{"compound": "amorphous-phase InGaZnO4", "system": "O atom (neighbours Ga at 2.05 Å (which has 6 O), In at 2.11 Å (6 O), In at 2.15 Å (3 O), In at 2.25 Å (5 O); 2.14 Å from the defect) at an O vacancy (charge 0; the missing O was bonded to 3 In and 1 Ga; nearest metals In at 1.7 Å, In at 2.2 Å, Ga at 2.2 Å, In at 2.3 Å and Ga at 3.5 Å)", "method": "r2SCAN with a full core hole", "remark": "such values missed their lab check; a learned potential made the glass; it may ionize in a larger cell", "O K-edge absorption onset shift relative to the same atom without the defect [eV]": -0.14, "O K-edge XANES centroid shift (same atom, with defect minus without) [eV]": -0.22}
{"compound": "elementary step CH3CNHCH2* + * → CH3CNHCH* + H* on Ru(10-15)", "method": "optB88-vdW//rev-vdW-DF2", "remark": "the same calculation in rev-vdW-DF2 missed its lab check", "transition-state energy relative to the adsorbed reactant [eV]": 0.61}
{"compound": "GaAs", "system": "missing As atom, charge 0, spin 1/2, about Cs symmetry, nucleus: As with 4 Ga at 2.44 to 2.48 Å, 2.48 Å from the atom with the most spin, mean of 2 alike", "method": "DD-PBE0 on HSE06 geometries", "remark": "this charge is never the stable one; the isotropic part lacks core polarization", "Fermi contact hyperfine constant of ⁷⁵As [MHz]": 116, "⁷⁵As anisotropic hyperfine constant b (A∥ = a + 2b) [MHz]": 16.8}
{"compound": "Rh(CH2CHCH2) adsorbed on the Al/Rh-terminated RhAl(110) surface", "method": "rev-vdW-DF2", "shortest adsorbate-to-substrate Rh–Al bond distance [Å]": 2.43, "shortest Rh-Rh bond length at the adsorbate/surface interface [Å]": 2.60, "longest Rh-C bond length in the adsorbate [Å]": 2.18, "d(C–H) in the adsorbate [Å]": 1.09, "internal C-C bond length of the adsorbate [Å]": 1.42}
{"compound": "C", "space_group": "Fd-3m, cubic", "system": "Al on a lattice site, charge 0, spin 1/2, about C3v symmetry, nucleus: C with 3 C at 1.50 to 1.52 Å and 1 Al at 1.77 Å, 2.92 Å from the atom with the most spin, mean of 3 alike", "method": "r2SCAN on HSE06 geometries", "integrated spin magnetization in the atom's Voronoi volume [electrons]": 0.029}
{"compound": "AlN", "space_group": "P63mc", "system": "ordered alloy with Si on 1 of 8 N sites, wurtzite structure, neutral Al8N7Si cell of symmetry P3m1, in shear on (10-10) along [-12-10], other stresses relaxed", "method": "RPBE", "Cauchy shear stress at 1.4% shear strain [GPa]": 0.44, "Cauchy shear stress at 3.5% shear strain [GPa]": 1.31, "Cauchy shear stress at 7% shear strain [GPa]": 3.24, "Cauchy shear stress at 10.5% shear strain [GPa]": 5.37, "Cauchy shear stress at 14% shear strain [GPa]": 7.50, "Cauchy shear stress at 17.5% shear strain [GPa]": 9.23}
{"compound": "TiN", "space_group": "Fm-3m, cubic", "system": "step running along the [011] direction on the (100) facet, unreconstructed single-layer step, vicinal (9 -1 1) surface, terrace width 13.4 Å, most stable edge termination in PBEsol at mid-range chemical potentials, lowest-coordinated atom 3-fold N, excess of 0.5 N atoms per period relative to bulk plus terraces, for the 3-fold coordinated N atom (cutoff 2.53 Å)", "method": "GGA-PBEsol", "outward displacement from the bulk position normal to the vicinal surface [Å]": -0.10, "mean bond-length relaxation (d − d_bulk)/d_bulk [%]": -8.4}
{"compound": "N_O defect in a-In-Ga-Zn-O with a cation ratio of In:Ga:Zn = 1:4:1", "system": "at the oxygen position bound to gallium at 1.82, 2.03 and 2.18 Å and to indium at 2.34 Å before defect formation", "method": "HISS", "remark": "a learned potential made the glass; not checked against measurements, and a related check on crystals missed; a single hole may be bound too weakly; one site in one model", "effective Hubbard correlation energy U of the defect [eV]": 0.23}
{"compound": "gaseous MoCl3(NCMe)2", "system": "name: bis(acetonitrile)trichloromolybdenum", "method": "binary-encounter-Bethe (BEB) theory on Hartree-Fock orbitals with an ωB97M-V threshold", "remark": "not checked against measurements; Hartree-Fock's electronic state may differ from DFT's", "Maxwellian electron-impact ionization rate coefficient at Te = 2 eV [m³/s]": 1.1e-15, "Maxwellian electron-impact ionization rate coefficient at Te = 3 eV [m³/s]": 7.1e-15, "Maxwellian electron-impact ionization rate coefficient at Te = 5 eV [m³/s]": 4.1e-14, "Maxwellian electron-impact ionization rate coefficient at Te = 10 eV [m³/s]": 2e-13}
{"compound": "equilibrium in water between reactants [Sb(OH)6]⁻ + Cl⁻ + H⁺ and products [SbCl(OH)5]⁻ + H2O", "method": "ωB97M-V/SMD//B3LYP-D4 with 12 explicit outer waters", "remark": "not checked against measurements, and ωB97M-V/SMD's mean absolute error on binding constants is 1.8 log units", "log K value for the reaction at 25 °C": -0.1, "standard Gibbs energy of reaction (ΔrG°) at 25 °C [kJ mol⁻¹]": 0.8}
{"compound": "a-SiOCN (11 at.% H, Si40O40N18C10H14 supercell)", "system": "one Ar atom, bottleneck in one cell, ring of 11 Si + 2 C + 2 N + 7 O, center 2.28 Å from the closest atom of the pristine glass, closest contact d(Ar–H) = 2.42 Å", "method": "rev-vdW-DF2 on r2SCAN+rVV10 geometries", "remark": "not checked against measurements; the glass is a bond-switching model", "energy barrier for permeation from the gas phase to the highest saddle point on the most favourable path through the glass [eV]": 0.43, "Ea for diffusion (highest transition state on the easiest route through the glass vs. the most stable site) [eV]": 0.67}
{"compound": "Sr-doped tetragonal (P42/nmc) ZrO2 with Sr on 9.38% of cation sites and compensating vacancies on 4.69% of O sites", "system": "stress-free, Zr29Sr3O61 SQS supercell, one configuration", "method": "HSE", "remark": "not checked against measurements; the tetragonal cell is distorted, and is tetragonal only on average; nearer to cubic than to tetragonal", "calculated electronic band gap (counting any defect levels) [eV]": 5.23}
{"compound": "CCHCHCHCHO adsorbed on Ni(111)", "method": "rev-vdW-DF2", "remark": "this method missed its lab check", "formation energy relative to CH4(g), H2O(g) and H2(g) [eV]": 5.46}
{"compound": "α-cristobalite SiO2(101) with 4.9 OCH3 per nm²", "system": "(dimethylamino)trimethylsilane adsorbed, 1.63 nm² cell, gas at 10 Pa", "method": "transition-state theory on optB88-vdW//r2SCAN+rVV10", "remark": "not checked against measurements; a lower, reacted state exists", "log10 of the equilibrium fractional coverage by the intact molecule at 250 °C, ignoring reactions": -8.2}
{"compound": "SiCl adsorbed on Mo(111)", "system": "in-plane cell area 1.2 nm²", "method": "rev-vdW-DF2", "remark": "at best metastable in rev-vdW-DF2", "mean formation energy per adsorbate at 9.2 per nm², referenced to SiH4(g), HCl(g) and H2(g) [eV]": -2.52, "mean formation energy per adsorbate at 11.6 per nm², referenced to SiH4(g), HCl(g) and H2(g) [eV]": -2.08}
{"compound": "reaction Al(C2H5)(Cp)* → Al(Cp)* + C2H5* on Al-terminated θ-CuAl2(001)", "method": "harmonic transition-state theory on r2SCAN+rVV10//rev-vdW-DF2", "remark": "the same calculation in rev-vdW-DF2 missed its lab check on barriers; the path may not begin at the reactant's pose", "common logarithm of the rate constant of the back reaction in s⁻¹ per site, at 300 °C and unit coverages": 8.2}
{"compound": "the gas-phase dissociation Si(OH)(OEt)3 → Si(OH)(OEt)2 + OEt", "method": "ωB97M-V//ωB97X-D3(BJ)", "remark": "not checked against measurements; a structure keeps a stray imaginary mode", "bond cleavage energy at 0 K [eV]": 5.35}
{"compound": "vitreous Si3N4", "system": "one Ar atom, bottleneck geometry for a single cell: centre to nearest atom of the empty glass 1.92 Å, shortest guest–glass separation Ar···N 2.36 Å", "method": "transition-state theory on r2SCAN+rVV10", "remark": "not checked against measurements; a learned potential made the glass; bonds of the glass change; the gas only turns or shifts at the saddle; counted from a lower form of the glass; a lower path may be missing; uncertain by an order of magnitude or more; a real film may be far more permeable", "log10 permeability coefficient (mol m⁻¹ s⁻¹ Pa⁻¹) for that cell at 25 °C, dilute gas": -155.7, "log10 permeability coefficient (mol m⁻¹ s⁻¹ Pa⁻¹) for that cell at 200 °C, dilute gas": -103.5, "log10 permeability coefficient (mol m⁻¹ s⁻¹ Pa⁻¹) for that cell at 400 °C, dilute gas": -77.1, "log10 permeability coefficient (mol m⁻¹ s⁻¹ Pa⁻¹) for that cell at 900 °C, dilute gas": -50.4}
{"compound": "neutral B atom interacting with a neutral Mn atom in vacuum", "system": "energies in the center-of-mass system, collision at zero impact parameter, lowest state found", "method": "scalar-relativistic LDA", "remark": "not checked against measurements", "internuclear separation at closest approach for E = 1 eV [Å]": 1.237, "internuclear separation at closest approach for E = 3 eV [Å]": 1.174, "internuclear separation at closest approach for E = 10 eV [Å]": 1.045, "internuclear separation at closest approach for E = 30 eV [Å]": 0.880, "internuclear separation at closest approach for E = 100 eV [Å]": 0.677, "internuclear separation at closest approach for E = 300 eV [Å]": 0.4944}
{"compound": "O3≡Si• dangling bond near the SiO2/Si(001) interface", "system": "3.1 Å into the amorphous SiO2 from interface 1, total charge 0, reaction: Si• + H2 → Si-H + H", "method": "RPBE + transition-state theory with a kT/h prefactor", "remark": "one path at one site in one model; an end point may not be fully relaxed; the same calculation in HSE06 missed its lab check", "order of magnitude, log10(k/s⁻¹), of the forward rate with zero-point vibrational energy correction at 125 °C": 7.1, "order of magnitude, log10(k/s⁻¹), of the forward rate with zero-point vibrational energy correction at 400 °C": 9.7}
{"compound": "single-atom I adsorbate on the mixed Al+Ni termination of NiAl(110)", "method": "r2SCAN+rVV10//rev-vdW-DF2", "remark": "the same calculation in rev-vdW-DF2 missed its lab check on binding energies", "harmonic Gibbs free energy of adsorption at 10 Pa and 200 °C [eV]": -1.92, "harmonic Gibbs free energy of adsorption at 10 Pa and 300 °C [eV]": -1.71, "harmonic Gibbs free energy of adsorption at 10 Pa and 400 °C [eV]": -1.51}
{"compound": "clean InP(110) surface", "system": "reaction PH2C(CH3)3(g) → PHC(CH3)3* + H* (dissociative adsorption; PHC(CH3)3 goes to the In atom and H to the P atom) at two top atoms that surface each other across a trough (bare In and bare P), in-plane supercell area of 1.47 nm²", "method": "r2SCAN+rVV10", "remark": "its k-points omit Γ, so the gap may be too wide", "highest occupied level of the slab relative to the vacuum level before the reaction [eV]": -5.61, "lowest unoccupied energy level of the starting slab with respect to vacuum [eV]": -3.66}
{"compound": "C-adsorbed RhSi(011) (MnP-type, Si-terminated, axes b < a < c)", "system": "in-plane cell area 1.58 nm²", "method": "rev-vdW-DF2", "remark": "the surface itself rearranges; at best metastable in rev-vdW-DF2", "work function at a coverage of 10.7 per nm² [eV]": 4.77, "mean net charge per adsorbate from Bader analysis, coverage 10.7 per nm² [e]": -1.57}
{"compound": "Ge-doped wurtzite Al0.67Sc0.33N with Ge on 18.8% of cation sites and charge-compensating vacancies on 6.25% of cation sites", "system": "stress-free, Al20Sc16Ge9N48 SQS supercell, one configuration", "method": "GGA-PBEsol", "remark": "the same calculation in r2SCAN+rVV10 missed its lab check", "high-frequency dielectric constant perpendicular to the c axis": 5.75, "ε∞ (E ∥ c)": 5.99}